Calculations on the (110) face of ordered InAs0.5Sb0.5 (No. 122) (film 8.9 angstroms in thickness) with hybrid DFT (HSE06) yield an electron affinity of 3.7 eV.
With DFT (LDA), we obtain for the (001) face of CaLiSb (No. 62) (film 12.3 angstroms in thickness) an electron affinity of 2.1 eV.
Calculations on the (100) face of BaO6Ru2Sr (No. 121) (film 8.3 angstroms in thickness) with hybrid DFT (HSE06) (remark: doubtful) yield an electron affinity of 4.4 eV.
Calculations on a two-dimensional (2D) nanosheet of PtSe4Zr (No. 12) (2 layers thick) with rVV10 yield an electron affinity of 5.0 eV.
Calculations on the (010) face of ordered Cd0.25Zn0.75Te (No. 8) (film 6.5 angstroms in thickness) with hybrid DFT (HSE06) yield an electron affinity of 3.3 eV.
With hybrid DFT (HSE06), we obtain for a two-dimensional (2D) nanosheet of ordered MoSe1.6Te0.4 (No. 8) (2 layers thick) an electron affinity of 3.7 eV.
Calculations on a two-dimensional (2D) nanosheet of AlCl3 (No. 148) (4 layers thick) with r2SCAN+D3(BJ) yield an electron affinity of 2.1 eV.
With DFT-PBEsol, we obtain for a two-dimensional (2D) nanosheet of S6SnTiZr an electron affinity of 5.9 eV.
Calculations on a two-dimensional (2D) nanosheet of AsP5 (No. 8) (number of layers: 1) with HSE06+D3 (remark: doubtful) yield an electron affinity of 3.9 eV.
Experimentally, OZn (P63mc) has an electron affinity of 4.35 eV (approximate). With vdW-DF2, we obtain for the (110) face of OZn (No. 87) (film 17.4 angstroms in thickness) an electron affinity of 5.0 eV.
With HSE06+D3, we obtain for a two-dimensional (2D) nanosheet of C3NH5Br (No. 2) (number of layers: 1) an electron affinity of 2.6 eV.
With DFT (r2SCAN), we obtain for a (001) slab of MgNaO2Rb (thickness ≈ 9 Å, indices referred to the ordered cell, Tl substituted for the outermost Rb) an electron affinity of 1.8 eV.